First-principles data

yttrium silver sulfide (Y$_{2}$AgS) (Cmcm)
functional: DFT-r2SCAN
phonon energy at 50% accumulation of the 77 K electrical resistivity: 11 meV

cesium barium thorium sulfide (Cs$_{2}$BaThS$_{4}$) (P2/m)
functional: r²SCAN+rVV10
root-mean-square displacement of Cs along one axis at 0 K: 0.050 Å
root-mean-square displacement of Ba along one axis at 0 K: 0.040 Å
root-mean-square displacement of Th along one axis at 0 K: 0.031 Å
root-mean-square displacement of S along one axis at 0 K: 0.055 Å